GGA-PBEsol gives SnSeS (P2/m) a density of states within about 0.2 eV of the Fermi level of 0.124 states/eV per atom.
HSE06 predicts that tetragonal BeMgO₂ (I4̄2d, #122) has a volume of 9.0 Å³ per atom.
PBEsol+DMFT gives cubic Laves phase YCo2 (Fd-3m) a largest lasting moment of a d shell in the paramagnet of 0.334 μB, a largest instantaneous moment of a d shell of 1.482 μB and a mass enhancement of the quasiparticles of 1.617.
vdW-DF-cx predicts that orthorhombic TaMoAuAl₅ (Pmm2, #25) ((100) biaxial strain, ε = +0.5%) has a density of states within about 0.2 eV of the Fermi level of 0.303 states/eV per atom.
r²SCAN predicts that cubic NbRuFeIn (F4̄3m, #216) ((001) biaxial strain, ε = +3%) has a density of states within about 0.2 eV of the Fermi level of 0.180 states/eV per atom, a mean Fermi velocity of 1.479 10⁵ m/s, an energy relative to the unstrained cell of 30.30 meV/atom and a mean in-plane stress, positive in tension of 10.40 GPa.
rev-vdW-DF2 predicts that orthorhombic Ag₃Pd₃InSb (Imm2, #44) has a density of states within about 0.2 eV of the Fermi level of 0.378 states/eV per atom.
WC gives trigonal ZrTaNb (P3m1, #156) ((0001) biaxial strain, ε = -1.2%) a reflectance at 589 nm of 56.10 %, a refractive index at 589 nm of 2.465, an extinction coefficient at 589 nm of 3.233, a refractive index at 193 nm of 0.850 and an extinction coefficient at 193 nm of 2.637.
r²SCAN gives trigonal HfVMo₂N₄ (P3m1, #156) ((0001) biaxial strain, ε = +0.5%) an energy relative to the unstrained cell of 0.840 meV/atom and a mean in-plane stress, positive in tension of 2.817 GPa.